DFT-r2SCAN run on Ti2NbSn in Ama2 finished: lattice constant a = 5.298 Å, lattice constant b = 7.440 Å, lattice constant c = 7.358 Å
BEEF-vdW run on Ti5AlSb2 in I4/mcm, (101) face, film 6.9 angstroms in thickness finished: density of states within about 0.2 eV of the Fermi level = 1.355 states/eV per atom
HSEsol run on Y2NiF8 in C2/m, (110) face, film 11.0 angstroms in thickness finished: largest spin moment on one atom = 1.786 μB
DFT-HSE06 run on K2ThAu2Te4 in C2/m, neutral Au-on-Th antisite, 36-atom cell, from the pure elements (remark: doubtful: it includes the strain energy of another functional's geometry) finished: formation energy = 6.47 eV
PBEsol+DMFT run on Ni5SiSe2 in I4/mmm finished: calculated band gap = 0.00 eV
HISS run on MgPb2SSe2 in Imm2, (010) face, film 11.8 angstroms in thickness (remark: doubtful: it includes the strain energy of another functional's geometry) finished: surface energy = 0.11 J/m²
HSEsol run on Pt2GeSi2 in P-1, neutral missing Si atom (VSi) (5-fold site), 30-site supercell finished: density of states within about 0.4 eV of the Fermi level = 0.267 states/eV per atom
DFT-HSE06 run on In3Ga5Sb8 in P3m1, neutral missing In atom (VIn) (site 3 of 3), 48-site supercell finished: calculated gap between filled and empty levels = 0.000 eV
DFT-r2SCAN run on InGaSe3 in Cc finished: lattice constant a = 6.983 Å, lattice constant b = 12.06 Å, lattice constant c = 7.003 Å, density = 5.086 g/cm³, mean distance to the nearest neighbour = 2.427 Å, β of the conventional cell = 111.1 °
PET-MAD-S 1.6 (machine-learned potential) run on Mg2CdSc6In3 in C2/m finished: volume = 22.3 Å³ per atom
DFT-PBEsol run on YCuSi in P6_3/mmc, (11-20) face, film 8.2 angstroms in thickness finished: calculated band gap = 0.00 eV
MACE-MPA-0 (machine-learned potential) run on Mg4ScZn5 in P4/mmm, (101) face, film 12.8 angstroms in thickness finished: surface energy = 0.94 J/m²
DFT (LDA) run on TaWN in P31m, S substituting for N (site 2 of 2), 1 in 9 (remark: doubtful: it includes the strain energy of another functional's geometry) finished: substitution energy = 3.80 eV
DFT-HSE06 run on CaInF6 in Fm-3m (remark: doubtful: it includes the strain energy of another functional's geometry) finished: formation energy = -2.56 eV per atom
DFT-HSE06 run on Ag2CdSiSeTe3 in Cm (remark: doubtful) finished: hole mass (harmonic mean over directions) = 0.277 m_e
BEEF-vdW run on FrLiMgTe2 in I-4m2, (100) face, film 11.5 angstroms in thickness (remark: doubtful: it includes the strain energy of another functional's geometry) finished: surface energy = 0.45 J/m²
HSE06+D3(BJ) run on BaH5O3Cl in P4/nmm, Lu substituting for Ba, 1 in 4 finished: calculated widest gap near the Fermi level = 5.498 eV, calculated gap between filled and empty levels = 0.000 eV
vdW-DF-C09 run on IrCuZnGa in I-4m2, (100) face, film 9.5 angstroms in thickness finished: work function = 4.40 eV
DFT-r2SCAN run on Ag2Cu4O7F in C2, far pair finished: density of states within about 0.4 eV of the Fermi level = 0.430 states/eV per atom, interaction energy of the pair (negative for attraction) = -0.165 eV
DFT-r2SCAN run on TiRhP in P31m finished: lattice constant a = 6.251 Å, lattice constant c = 3.653 Å
DFT-PBEsol run on Hf5TiC3N3 in P3m1, neutral N vacancy (site 3 of 3), 36-atom cell, from the pure elements finished: formation energy = 3.29 eV
DFT-r2SCAN run on Ta2W3C5 in Amm2, neutral missing Ta atom (VTa), 30-site supercell, all Δμ = 0 relative to the elemental phases finished: formation energy = 5.37 eV
DFT-HSE06 run on Li2Pb2S3 in C2/m finished: density = 5.359 g/cm³, mean distance to the nearest neighbour = 2.495 Å, lattice constant a = 13.44 Å, lattice constant b = 4.161 Å, lattice constant c = 6.597 Å, β of the conventional cell = 118.2 °
HISS run on Ti7Rh in Immm, (100) surface, 7.7 Å film finished: work function = 3.54 eV
AM05 run on Hf2Ta2C3 in R3m, neutral missing Ta atom (VTa) (3-fold site), 28-site supercell (remark: doubtful: the average over energy may be far from the value at the Fermi level itself, and can even change the other way) finished: density of states within about 0.4 eV of the Fermi level = 0.381 states/eV per atom
EAM (force field) run on Ta4Mo3 in R3m, (11-20) face, film 11.3 angstroms in thickness finished: surface energy = 2.14 J/m²
PET-OMAD-S (machine-learned potential) run on Au3ZnSn3 in R-3, (0001) face, film 11.5 angstroms in thickness finished: surface energy = 0.34 J/m²
SevenNet-0 (machine-learned potential) run on Pb3GeSi4C4Sn4 in C2 (remark: doubtful: it relaxed to a cell whose proportions differ from the given one's by over 8%) finished: formation energy = 0.56 eV per atom
DFT-r2SCAN run on HfFeCoGa in F-43m, Sn substituting for Ga, 1 in 8 finished: substitution energy = 0.88 eV
DFT-r2SCAN run on TiSnPt2Se8, substitutional vanadium impurity at the Pt site (site 1 of 2) in a sheet, sublattice concentration 1/6 finished: net spin moment of the cell = 1 μB, largest spin moment on one atom = 1.214 μB
DFT-HSE06 run on CrSeI in Pmmn finished: largest spin moment on one atom = 3.138 μB
DFT-r2SCAN run on Y2Ga3Al3 in R-3m, (0001) face, film 9.3 angstroms in thickness (remark: doubtful) finished: density of states within about 0.2 eV of the Fermi level = 0.594 states/eV per atom